Compound	Symmetry	Case	Theory	Relative change in volume ΔV/V_0 [%]
Sr2HfSnO6	P4/mmm	at 3 GPa	DFT (LDA)	-1.567